DFT results

formula, space group, system, method, result
In6PSb5, C222, +4.5% shear strain between [100] and [010], r²SCAN, mean NN distance 2.728 Å; shortest P–neighbor distance in the first coordination shell 2.601 Å; longest P–neighbour distance in the first coordination sphere 2.626 Å
LaTiP2, R-3m, on the lattice of LaScP2, r²SCAN, mean NN distance 2.775 Å; ⟨d⟩ from the Ti site to its 6 NNs 2.690 Å
chalcopyrite AgInS2, I-42d, "uniaxial ε_[100] = +2%, ε_⊥ = 0", HSE, mean NN distance 2.516 Å; shortest S–neighbor distance in the first coordination shell 2.486 Å; longest S–neighbour distance in the first coordination sphere 2.606 Å
Pb3CdS2Se2, R3m, "-4.5% uniaxial strain along [11-20], other dimensions held", HSE, mean NN distance 2.859 Å; shortest Pb–neighbor distance in the first coordination shell 2.894 Å; longest Pb–neighbour distance in the first coordination sphere 3.048 Å
BeAg2PbSe4, I-4, on the lattice of BeAg2GeSe4, r²SCAN, mean NN distance 2.327 Å; ⟨d⟩ from the Pb site to its 4 NNs 2.619 Å
ordered Hf0.5Ti0.5C, Pmmn, in the unit cell of HfZrC2, r²SCAN, mean NN distance 2.306 Å; ⟨d⟩ from the Ti site to its 6 NNs 2.315 Å
M'-YTaO4, P2/c, sheared by +1.5% between the [010] and [100] axes, HSE, mean NN distance 1.971 Å; shortest Ta–neighbor distance in the first coordination shell 1.864 Å; longest Ta–neighbour distance in the first coordination sphere 2.205 Å
BaMgC4, Cmmm, in the unit cell of CaMgC4, r²SCAN, mean NN distance 1.602 Å; ⟨d⟩ from the Ba site to its 10 NNs 2.711 Å
YHf2B6, P6/mmm, on the lattice of ScHf2B6, r²SCAN, mean NN distance 2.010 Å; ⟨d⟩ from the Y site to its 12 NNs 2.533 Å
TeO2, Fdd2, sheared by +3% between the [100] and [010] axes, HSE, mean NN distance 1.871 Å; shortest Te–neighbor distance in the first coordination shell 1.866 Å; longest Te–neighbour distance in the first coordination sphere 2.131 Å
Al3NAs2, I-4m2, "+4.5% (001) biaxial strain, out-of-plane dimension fixed", r²SCAN, mean NN distance 2.286 Å; shortest As–neighbor distance in the first coordination shell 2.455 Å; longest As–neighbour distance in the first coordination sphere 2.456 Å
InSb-IV, Cmcm, "uniaxial ε_[100] = +2.4%, ε_⊥ = 0", GGA-PBEsol, mean NN distance 3.002 Å; shortest In–neighbor distance in the first coordination shell 3.014 Å; longest In–neighbour distance in the first coordination sphere 3.529 Å